Calculated properties

Bi substituting for Al in rhombohedral LaAlO3 (R-3c) (1 in 8) was studied in r2SCAN+rVV10, where its substitution energy equals 9.5 eV. Within PET-OMat-S (machine-learned potential), a substitutional Li impurity at the Pd site (Li_Pd) in ErPdCu4 (F-43m, no. 216) (site fraction 1/4) is found to have a substitution energy of 1.0 eV. Within DFT-r2SCAN, a substitutional Y impurity at the Sr site (Y_Sr) in SrCuTeF (P4/nmm, no. 129) (12.5% Y-doped) is found to have a lattice constant a of 4.233 Å, a lattice constant c of 9.087 Å, a mean distance from the doped site to its 4 nearest neighbours of 2.381 Å and a change in volume per atom of -1.621 %. sinoite (Si2N2O) was studied in TM, where its computed widest gap near the Fermi level equals 4.958 eV and its computed gap between filled and empty levels equals 4.958 eV.